DFT-r2SCAN run on Mo (Im-3m, #229), Al-Cl pair (Al on Mo's site and Cl on Mo's site), 108-site supercell, pair separation 4.15 Å, lattice-site separation 4.46 Å, 2 common host neighbors (remark: this method missed its lab check on indium's pairs in Cu and Ag; may not be converged with the k-mesh) finished: binding energy (positive for attraction) = 0.027 eV
RPBE on rescaled r2SCAN geometries run on Ru (P63/mmc), H-N pair (interstitial H and interstitial N), 96-site supercell, 3.51 Å apart, sharing 1 host neighbour, H beside 6 Ru, N beside 6 Ru (remark: not checked against measurements) finished: binding energy (positive for attraction) = -0.043 eV